Computed values

CaAuAl<sub>2</sub> (space group #63), (001) slab, 14.0 Å film | TM (remark: doubtful: it includes the strain energy of another functional's geometry) | surface energy γ 1.55 J m⁻²